Calculated properties

formula & system & theory & remark & result \\
\hline
amorphous InGaZnO4 (cooled at 270 K/ps) & O atom (bonded to 3 In and 1 Zn at 2.05 to 2.34 Å), defect-free, quenched sample 7 & r2SCAN & such values missed their lab check; a learned potential made the glass & nuclear quadrupole coupling constant C_Q of ¹⁷O 2.11 MHz; asymmetry parameter η of the electric field gradient tensor 0.84 \\
amorphous In-Zn oxide (In:Zn = 1:1) & O atom (bonded to 4 Zn; 3.74 Å from the defect) at an O vacancy holding two H (charge +2; as one H on metal and a hydroxyl; the missing O was bonded to 3 In and 1 Zn; nearest metals Zn at 1.9 Å, In at 2.2 Å, In at 2.2 Å, In at 2.7 Å and Zn at 3.3 Å) & HSE06 on r2SCAN geometries & such values missed their lab check; a learned potential made the glass; the structure isn't a minimum in HSE06 & nuclear quadrupole coupling constant C_Q of ¹⁷O 2.40 MHz \\
amorphous indium gallium zinc oxide with an atomic ratio of In:Ga:Zn = 5:1:6 & O atom (bonded to 1 In and 3 Zn; 2.98 Å from the defect) at interstitial H (charge -1; as a hydroxyl; nearest metals Zn at 2.4 Å, Zn at 2.5 Å, In at 2.5 Å, Zn at 2.5 Å and In at 2.9 Å) & r2SCAN & such values missed their lab check; a learned potential made the glass; metals trap two of the electrons, and in HSE06 such forms are almost never as stable as charge +1; includes a lasting rearrangement of the glass & nuclear quadrupole coupling constant C_Q of ¹⁷O 2.17 MHz; asymmetry parameter η of the electric field gradient tensor 0.82 \\
amorphous ternary oxide containing indium and gallium in a mole ratio of 1 to 5 & O atom (bonded to 2 In and 2 Ga; 3.83 Å from the defect) at interstitial H (charge +1; as a hydroxyl; nearest metals Ga at 2.3 Å, Ga at 2.4 Å, Ga at 2.5 Å, In at 3.1 Å and In at 3.2 Å) & r2SCAN & such values missed their lab check; a learned potential made the glass & nuclear quadrupole coupling constant C_Q of ¹⁷O -2.71 MHz; asymmetry parameter η of the electric field gradient tensor 0.54 \\